Simulation summary

cubic GaAl3N4 (space group P-43m, cubic) by SevenNet-l3i5 (machine-learned potential) => mixing energy relative to AlN and GaN in the F-43m structure -0.891 meV atom⁻¹
CuAu-ordered GaAlN2 by SevenNet-l3i5 (machine-learned potential) => mixing energy relative to AlN and GaN in the F-43m structure -4.117 meV atom⁻¹